VSi2 in Fm-3m / r²SCAN / heat of formation: 0.3 eV/atom; vs measured: VSi2 (P6222): formation enthalpy = -30 kcal/mol, or -0.434 eV/atom (298 K)
BaCaNi in No. 11 / GAM / heat of formation: 0.1 eV/atom
BaAlSiN₃ in No. 4 / PET-MAD-S 1.6 (machine-learned potential) / heat of formation: -1.4 eV/atom
Mg₂AuCu in No. 123 / r²SCAN / heat of formation: -0.3 eV/atom
MgCu2GeTeSe3 in Cm / r²SCAN / heat of formation: -0.5 eV/atom
AgNCO in No. 63 / r²SCAN+D4 / heat of formation: 0.3 eV/atom
K₂CdSnS₄ in No. 82 / r²SCAN+D3(BJ)-ATM / heat of formation: -1.1 eV/atom
ordered ZrCuGe₀.₅Si₀.₅As in No. 115 / r²SCAN+D3(BJ) / heat of formation: -0.7 eV/atom
ordered In₀.₂₅Al₀.₇₅P₀.₇₅As₀.₂₅ in No. 156 / SevenNet-l3i5 (machine-learned potential) / heat of formation: -0.5 eV/atom
Sr₂MgTeO₆ in No. 12 / optPBE-vdW / heat of formation: -2.5 eV/atom
YSc₄GaN₆ in No. 47 / HSE06 / heat of formation: -1.6 eV/atom
Zn3PI3 in Pm / r²SCAN / heat of formation: -0.7 eV/atom